Simulation summary

CrPt (P4/mmm), -3% uniaxial strain along [001] / mBEEF / theoretical energy gap: 0.0 eV